| Formula | Space group | Case | Functional | Remark | Electron effective mass [m_0] |
|---|---|---|---|---|---|
| ordered ScGa₀.₅Al₀.₅O₃ | P-6m2 | -3% isotropic strain within the (0001) plane | DFT (r2SCAN) | - | 0.62 |
| Mg₃Cd₃SeTe₅ | P3m1 | - | DFT (LDA) | - | 0.10 |
| Sc₅InN₆ | P2/m | - | DFT (PBEsol) | - | 0.25 |
| H₄MnO₂BrCl | Cm | +1.5% axial strain along [010] at fixed cross-section | DFT (r2SCAN) | doubtful | 2.41 |
| Ba2HfPbO6 | P4/mmm | +0.75% biaxial strain in the (001) plane | SCAN | - | 0.20 |
| In4TeSeS2 | - | sheet | DFT (LDA) | - | 0.19 |
| Pb₂ZrSnO₆ | Cm | - | DFT (r2SCAN) | - | 0.35 |
| Cu₂ScGaO₄ | P-3m1 | - | DFT (PBE) | - | 0.48 |
| H4NF | P63mc | - | DFT (PBE) | - | 0.63 |
| InGaAlN₃ | Cm | -2.4% isotropic strain within the (010) plane | revPBE | - | 0.18 |
| Cs₂PdF₆ | Fm-3m | +2% axial strain along [111] at fixed cross-section | DFT (PBEsol) | - | 3.22 |
| Sc4InN5 | C2/m | +1% biaxial strain in the (001) plane | DFT (r2SCAN) | - | 0.43 |
| TiSiC₂ | P6₃mc | - | DFT (PBE) | - | 0.36 |
| TiSiO4 | Cmmm | - | DFT (PBE) | - | 0.83 |
| ordered AlTa₀.₅Nb₀.₅O₄ | Pnc2 | - | DFT (r2SCAN) | doubtful | 1.09 |
| Ruddlesden–Popper Na₂La₂Ti₃O₁₀ | - | under 8 GPa pressure | DFT (PBEsol) | - | 0.56 |
| ordered BaHf₀.₅Zr₀.₂₅Ti₀.₂₅O₃ | I4mm | -1.5% [100] uniaxial strain | DFT (PBEsol) | - | 0.67 |
| SrSc₂HfO₆ | P4/mmm | - | DFT (PBE) | - | 0.65 |
| ordered Na₀.₅Li₀.₅S | P6₃/mmc | - | DFT (PBE) | - | 0.38 |
| Na₂CuF₄ | P2₁/c | - | r²SCAN+D3(BJ) | doubtful | 5.87 |
| W3MoO12 | P4 | - | PW91+U | doubtful | 0.28 |
| InCrO3 | R3c | - | DFT (PBE) | - | 0.38 |
| Sc₆InN₇ | Immm | +4.5% [100]/[001] shear strain | DFT (LDA) | doubtful: the gap is so narrow that the bands may be inverted | 0.24 |
| TaSbO₅ | Amm2 | -0.8% [010] uniaxial strain | DFT (PBEsol) | - | 0.47 |
| Cs₄WTeO₆ | P3 | - | DFT (LDA) | doubtful | 3.57 |
| CdSiO₃ | C2/m | - | vdW-DF | - | 0.35 |
| SnF4 | I4/mmm | +1.6% biaxial strain in the (001) plane, other dimensions held | SCAN | - | 0.58 |
| ordered GaP₀.₃₇₅As₀.₆₂₅ | Amm2 | - | DFT (PBEsol) | - | 0.06 |
| Sn₃Pb₃SeS₂Te₃ | Cm | - | rev-vdW-DF2 | doubtful: the gap is so narrow that the bands may be inverted | 0.13 |
| HgZn3S2Se2 | Pmm2 | - | r²SCAN+D3(BJ) | - | 0.12 |
| LaHfNO₂ | Pmma | - | DFT (PBEsol) | - | 0.51 |
| LiLaSn₂O₆ | I-42m | - | DFT (PBE) | - | 0.30 |